Simulation summary

According to r2SCAN+rVV10, MgCoGe (P4/nmm) (+1.5% biaxial strain in the (001) plane, other dimensions held) has a calculated band gap E_g of 0.00 eV. According to AM05, Y6InBiO2 (No. 225) (uniaxial ε_[110] = +1%, ε_⊥ = 0) has a calculated band gap E_g of 0.00 eV. According to r2SCAN+D3(BJ), SiS2 (No. 14) has a calculated band gap E_g of 3.41 eV. At the HISS level, BaAg2Sn2 (No. 139) shows a calculated band gap E_g of 0.00 eV. At the LDA level, downeyite (SeO2) shows a calculated band gap E_g of 3.45 eV. According to evGW0@r2SCAN, K4H2ClBr (P2/m) (at 6 GPa) has a calculated band gap E_g of 7.51 eV. At the LDA level, NaK3S2 (P-4m2) shows a calculated band gap E_g of 1.99 eV. According to PBEsol, CdB2PbO6 (R-3) has a calculated band gap E_g of 1.25 eV. According to TASK, CsGaS2 (No. 5) has a calculated band gap E_g of 4.75 eV. According to DD-RSH-CAM, LiSO3F (No. 12) (+0.75% (001) biaxial strain) has a calculated band gap E_g of 12.05 eV. At the PBEsol+DMFT level, V2ZnN (P63/mmc) shows a calculated band gap E_g of 0.00 eV. According to PBEsol, Ge13C (No. 119) (+2% (001) biaxial strain) has a calculated band gap E_g of 0.00 eV. At the rMS-RPBEl level, V4NiPd (No. 65) (+1.5% (001) biaxial strain) shows a calculated band gap E_g of 0.00 eV. At the HSE06 level, Mo2Ag2Cu (No. 107) (pressurized to 8 GPa) shows a calculated band gap E_g of 0.00 eV. When In0.25Ga0.75Sb (alloy, F-43m) is measured, the band gap is 0.5 eV (polycrystal, 300 K, electrical and optical). At the PBEsol0 level, ordered In0.25Ga0.75Sb (No. 215) shows a calculated band gap E_g of 1.14 eV. According to PBE0, KAuSe2O8 (No. 2) (at the lattice parameters of RbAuSe2O8) has a calculated band gap E_g of 4.40 eV.